| compound | symmetry | theory | lowest optical phonon at the zone centre (negative if imaginary) [cm⁻¹] |
|---|---|---|---|
| Mg₂Y₃Ga | P3̄m1 | SevenNet-l3i5 (machine-learned potential) | 66.77 |